When an O atom (neighbours Ga at 1.83 Å (which has 4 O), Ga at 1.87 Å (5 O), In at 2.22 Å (5 O); 3.32 Å from the defect) at an O vacancy (charge 0; the missing O was bonded to 2 In and 1 Zn; nearest metals In at 1.8 Å, In at 1.9 Å, Zn at 2.0 Å, Ga at 3.0 Å and Zn at 3.4 Å) in amorphous InGaZnO₄ generated with a cooling rate of 3 K/ps is calculated with r2SCAN with a full core hole (remark: such values missed their lab check; a learned potential made the glass), the shift of the onset of the O K-edge absorption (relative to the same atom without the defect) is -0.72 eV and the shift of the centroid of the O K-edge absorption (relative to the same atom without the defect) is 0.19 eV.